| crystal | functional | remark | reaction energy E_rxn, non-interacting separate adsorbates [eV] |
|---|---|---|---|
| CHCHCCHCHO* + O* → CHCHCCHCO* + OH* on Cu(111) | r2SCAN+rVV10//rev-vdW-DF2 | not checked against measurements | -0.12 |